First-principles data

compound & symmetry & theory & remark & result \\
\hline
La3Ni2Rh6Pt & No. 166 & r2SCAN & - & interband ε2 (3 eV) 16; interband ε2 (5 eV) 8.4 \\
Sc2Rh3Si5 & C2/c & r2SCAN & - & states at the Fermi level per eV per atom of its element (Sc 3d) 0.50; states at the Fermi level per eV per atom of its element (Rh 4d) 0.39; states at the Fermi level per eV per atom of its element (Si 3p) 0.17 \\
Sc3ZrRh4 & No. 166 & r2SCAN & - & nearest neighbours (Zr–Rh) 2.77 Å; nearest neighbours (Sc–Rh) 2.78 Å \\
DyNiAl4 & No. 63 & r2SCAN & - & elastic constant (C44) 57.2 GPa; elastic constant (C55) 90.4 GPa; elastic constant (C66) 74.4 GPa \\
Sc3PdPt2 & No. 164 & r2SCAN & - & volume 18 Å³/atom \\
Mg4Ag3Zn2 & No. 12 & r2SCAN & metallic, and in good metals electrons carry most of the heat & bulk over shear modulus 2.63; longitudinal sound speed 4.17 km/s; transverse sound speed 2.10 km/s; mean sound speed 2.35 km/s; Debye temperature 269 K; minimum lattice thermal conductivity 0.69 W/(m K) \\
VCr2Ge & No. 40 & r2SCAN & - & bulk modulus 119 GPa \\
Pd5Pt2Cu4 & No. 12 & r2SCAN & - & mean Bader charge (Pd) -0.10 e; mean Bader charge (Pt) -0.37 e; mean Bader charge (Cu) 0.30 e \\